Computed values

Crystal, System, Functional, Remark, Result
"hydroxylated monoclinic HfO2(-111), with 2.3 terminal OH and 2.3 bridging OH per nm²", "surface O atom (bonded to H and 3 Hf; 1.1 Å below the adsorbate-free surface's top heavy atom) beside reacted PCl3 (split into Cl2P (on Hf and O) and Cl (on Hf)), coverage 0.76 per nm²", PBEsol ΔSCF on r2SCAN+rVV10 geometries, "its lab check passed, but had no case like this; other products may be lower", "O 1s core-level binding energy (CLBE, from the surface's pre-adsorption vacuum level, aligned to one measured peak) 537.40 eV; EB(O 1s) − EB(substrate O 1s) 2.05 eV"
wurtzite AlN, "substitutional Ag impurity at the Al site, 1 × 10^20 defects per cm^3, each with charge +1 and 3 unpaired electrons, no scattering by free carriers, mean over crystal directions", r2SCAN + T-matrix and Boltzmann transport, this method missed its lab check on dopants that give free carriers; the defect's scattering is probably a little low; leaves out scattering by the defect's spin or reorientation, κL at 200 K 161 W/m-K; κL at 400 K 99.0 W/m-K; κL at 600 K 73.0 W/m-K